Computed values

Calculations on an O atom (bonded to 1 Ga and 3 Zn at 1.90 to 2.07 Å) in low-density amorphous InGaZnO4 (4.75 g/cm³) (defect-free, quenched sample 6) with r2SCAN with semicore states (remark: such values missed their lab check; a learned potential made the glass) yield a ¹⁷O quadrupole coupling constant (C_Q) of -3.22 MHz.